Formula	Symmetry	System	Method	Mean shielding of ²³Na [ppm]	Spread of ²³Na's shielding between its sites [ppm]
Na2PdTeS	Cm	element: Na	r2SCAN-L	537.9	6